Computed values

[r2SCAN+rVV10] Hf(NMe2)4 adsorbed on hydroxylated monoclinic ZrO2(-111), with 4.5 bridging OH per nm², molecularly adsorbed at 0.75 per nm² (remark: a bond of the surface opens): shortest N(adsorbate)-Zr(surface) bond length = 2.42 Å, shortest Hf(adsorbate)-O(surface) bond length = 2.16 Å, closest H···N hydrogen-bonding contact, surface O-H as donor = 1.92 Å, largest change in Hf-N bond length on adsorption = 0.285 Å, largest change in C-N bond length on adsorption = 0.030 Å, largest change in C-H bond length on adsorption = -0.012 Å